First-principles data

Q: What does rev-vdW-DF2//r²SCAN+rVV10 give for the reaction O-H* + Si(nBu)(OH)3 → O-Si(nBu)(OH)2* + H2O (Si(nBu)(OH)3 = butyltrihydroxysilane) on methylated amorphous SiO2 (a model of SiOCH), with 2.8 Si-CH3 and 1.4 OH per nm² (1.45 nm² cell) (remark: r2SCAN+rVV10 missed its lab check on barriers; one patch of a glass that a learned potential made; the slab may have a lower form)?
A: The energy barrier with respect to the adsorbed state is 1.34 eV and the ΔE_TS (vs. separated reactants) is 0.29 eV.

Task: estimate the HSE06-D3(BJ)//r²SCAN+rVV10 result for the reaction Cl(g) + H* → HCl(g) (abstraction by a radical) at a surface Si atom at a step's edge on H-terminated Si(001)-(2×1) with nonrebonded SB steps (4.73 nm² cell) (remark: r2SCAN+rVV10 missed its lab check on barriers; a barrierless path may exist; an electron probably moves on adsorption; other bonds change too; the surface has already gained unpaired spins).
Answer: activation energy with respect to the adsorbed reactant 1.13 eV

Task: estimate the rev-vdW-DF2//r²SCAN+rVV10 result for the etch step (*C)3Si(OH) + HF(g) + H2O(g) → (*C)3SiF + H2O(g) + H2O(g) (HF replacing OH, with H2O as the proton's relay) on 4H-SiC(0001), with one OH on each top Si atom (0.98 nm² cell) (remark: r2SCAN+rVV10 missed its lab check on barriers; on the hexagonally stacked one of this polytype's two terraces).
Answer: reaction barrier measured from the adsorbed initial state 1.53 eV, transition state energy E_TS referenced to the free reactants 0.57 eV and reverse barrier from the adsorbed products 1.71 eV

Task: estimate the optB88-vdW//r²SCAN+rVV10 result for the reaction AlMe2(OiPr) → AlMe2* + OiPr* (AlMe2(OiPr) = isopropoxodimethylaluminium) on bare (110) face of molybdenum (1.12 nm² cell) (remark: r2SCAN+rVV10 missed its lab check on barriers; a lower path may exist; other bonds change too).
Answer: energy barrier with respect to the adsorbed state 0.54 eV, ΔE_TS (vs. separated reactants) -1.96 eV and largest step barrier relative to a minimum on the path 0.55 eV

Q: What does r²SCAN+rVV10 give for the reaction H2Se(g) → SeH* + H* (dissociative adsorption) at the two atoms of one dimer (bare Si and bare Si) on otherwise H-terminated Si(001)-(2×1) (2.36 nm² cell) (remark: this method missed its lab check on barriers; no saddle was found; the barrier from the intact adsorbed state is unknown)?
A: The barrier height with respect to the start of the path is 0.00 eV.

Task: estimate the optB88-vdW//r²SCAN+rVV10 result for the reaction N-H* + Ru(EtCp)(NC4H4) → N-Ru(EtCp)* + pyrrole (Ru(EtCp)(NC4H4) = (ethylcyclopentadienyl)(pyrrolyl)ruthenium) on β-Si3N4(0001) surface terminated with 6.0 OH nm⁻² and 6.0 NH nm⁻² (1.50 nm² cell) (remark: r2SCAN+rVV10 missed its lab check on barriers; a higher saddle may lie on the way; other bonds change too; the saddle may be that of another motion; the slab has a lower form).
Answer: energy barrier with respect to the adsorbed state 1.35 eV and ΔE_TS (vs. separated reactants) 0.14 eV

Task: estimate the RPBE//r²SCAN+rVV10 result for the reaction SiHCl2* → SiHCl* + Cl* (decomposition of an adsorbed fragment; the group's Cl moves to a surface Ge atom that is three or more bonds from its site, and its Si atom bonds to a surface Ge atom that is two bonds from its site) at the two atoms of one dimer (Ge-SiHCl2 and Ge-H) on otherwise clean Si(001)-2×1, with its top layer of Ge (2.36 nm² cell) (remark: r2SCAN+rVV10 missed its lab check on barriers; a state with two lone dangling bonds may have a lower, spin-polarized form).
Answer: ΔE‡ 1.10 eV and activation energy of the reverse reaction 0.42 eV

Task: estimate the ωB97M-V//r²SCAN+rVV10 result for the reaction O-SiMe3* + Al2Me6 → O-Al2Me5* + SiMe4 (inhibitor's displacement; following O-H* + SiMe3(NMe2) → O-SiMe3* + HNMe2; the grafted Si is bonded to one O of the surface) on hydroxylated α-Al2O3(0001), with 15.3 bridging OH per nm² (1.37 nm² cell) (remark: not checked against measurements; a higher saddle may lie on the way; a lower path may exist; crowded by its periodic images; other bonds change too).
Answer: activation energy with respect to the adsorbed reactant 2.60 eV, relative energy of the transition state (zero = separated reactants) 1.77 eV, reverse barrier from the adsorbed products 3.08 eV and max(E_j − E_i) over all states i and later states j of the reaction path, including the desorbed state 2.60 eV